crystal	space group	system	method	surface energy γ [J m⁻²]
ZrTaAlC	P63mc	(10-10) surface, 8.2 Å film	r²SCAN	2.7
SrAg2SeTe(11-20) surface	No. 156	slab thickness = 4.5 Å	r²SCAN	0.4